Within r²SCAN, CaThGe₂ [Cmcm, No. 63] is found to have a magnetization M of 0.0 μB/atom. Within HSE, MgCdGe₂As₄ [I4̄, No. 82] is found to have a computed electronic band gap of 1.1 eV. Within r²SCAN, MgInF₅ (112̄) [C2/c, No. 15] is found to have an E_ads of CO (this calculation's functional) of -0.38 eV. Gd₁₂Ga₆Al₁₀Hf₃O₄₈ [R3̄, No. 148] was studied in r²SCAN, where its shear modulus μ equals 84 GPa and its modulus of elasticity equals 215 GPa. Within r2SCAN+rVV10, W₃SeS₅ [Cc, No. 9] is found to have a magnetization M of 0.0 μB/atom. AlNbN₂ [P6₃/mmc, No. 194] was studied in HSE, where its computed smallest valence-to-conduction band separation at the same k-point equals 1.99 eV and its computed E_gap with SO coupling equals 1.47 eV. Within HSE, CrBO₃ [R3̄c, No. 167] is found to have a computed smallest valence-to-conduction band separation at the same k-point of 4.63 eV, a D_calc of 4.27 g/cm³ and a decomposition energy (negative if stable) of -30 meV atom⁻¹. Pr₄Bi₂O [I4/mmm, No. 139] was studied in r2SCAN+rVV10, where its cell volume per atom equals 29 A^3/atom. SnSe₂ [I4̄2d, No. 122] was studied in HSE, where its computed electronic band gap equals 2.0 eV. As measured, SnSe2 (trigonal, P-3m1) has a band gap of 0.97 eV. Within r²SCAN, the (116) surface of CaNd2Os3Si9 [I4mm] is found to have an E_surf of 1.5 J m-2. Within r²SCAN, Ta₃GaGe₅ (010) [C2, No. 5] is found to have an E_surf of 1.8 J m-2. Pr3SbSe3 [R3c] was studied in HSE (remark: 4f levels left out), where its computed smallest valence-to-conduction band separation at the same k-point equals 0.92 eV and its computed E_gap with SO coupling equals 0.83 eV.